{"formula": "MnFeSe2", "sg": "P-4m2", "xc": "rVV10", "remark": "doubtful: the run may have ended in a false, metastable or unconverged electronic or spin state", "net moment [μB/atom]": 0.8}
{"formula": "LiScO2", "sg": "I41/amd", "case": "on the lattice of LiAlO2", "xc": "GW (G0W0@r2SCAN)", "calculated smallest direct gap [eV]": 5.982}
{"formula": "LaCoP", "sg": "#109", "xc": "HSE06", "volume [Å³/atom]": 19}
{"formula": "NiAg4Sn", "sg": "#12", "xc": "AM05", "volume [Å³/atom]": 17}
{"formula": "Al3PSb2", "sg": "#119", "xc": "PBEsol", "lowest optical phonon at the zone centre (negative if imaginary) [cm⁻¹]": 57.76, "mean lattice thermal conductivity at 300 K [W/(m K)]": 22.71, "lattice thermal conductivity across the c axis at 300 K [W/(m K)]": 25.14, "mean lattice thermal conductivity at 300 K with a single isotope of each element [W/(m K)]": 23.01}
{"formula": "TaMnIrAl", "sg": "#216", "xc": "PBEsol", "volume [Å³/atom]": 14}
{"formula": "TiTe4", "sg": "#124", "xc": "PBEsol", "elastic constant C33 [GPa]": 43.55, "elastic constant C44 [GPa]": 17.53, "Poisson's ratio (Hill average)": 0.241, "longitudinal speed of sound in a polycrystal [km/s]": 3.164, "transverse speed of sound in a polycrystal [km/s]": 1.847, "elastic Debye temperature [K]": 201.7}
{"formula": "CuZn2Ge", "sg": "#25", "xc": "HSE12s", "calculated band gap [eV]": 0.0}
{"formula": "La2SbTe", "sg": "#166", "xc": "r²SCAN", "resistivity times mean free path, ρλ (in the basal plane) [10⁻¹⁶ Ω m²]": 21.51, "resistivity times mean free path, ρλ (along c) [10⁻¹⁶ Ω m²]": 21.63}
{"formula": "CuGa2AsS2", "sg": "#119", "xc": "r²SCAN", "hole mass (harmonic mean over directions) [m_e]": 0.253}
{"formula": "Zr2Ga", "sg": "#140", "xc": "PET-MAD-S 1.6 (machine-learned potential)", "lowest optical phonon at the zone centre (negative if imaginary) [cm⁻¹]": 94.42}
{"formula": "Zr4STe7", "sg": "#156", "xc": "HISS+SOC", "remark": "doubtful: the gap is so narrow that the bands may be crossed or inverted", "calculated band gap [eV]": 0.1}